1. MgO (R-3m), neutral Li interstitial, under -2.4% of biaxial strain in the (111) plane, 32-atom cell: DFT-HSE06 (remark: doubtful: the moment doesn't fit the electron count, so bands are partly filled on this k-mesh) computed largest energy gap near the Fermi level 6.082 eV, computed gap between the highest occupied and lowest unoccupied levels 0.000 eV, M_tot per cell 0.750 Bohr magnetons, largest on-site spin moment 0.020 Bohr magnetons; vs expt.: undoped MgO (phase not stated): band gap 7.8 eV (bulk value, approximate)
2. CdI2, Tl substituting for Cd in a sheet, 1 in 12: rSCAN (remark: doubtful: it includes the strain energy of another functional's geometry) energy of substitution 1.11 eV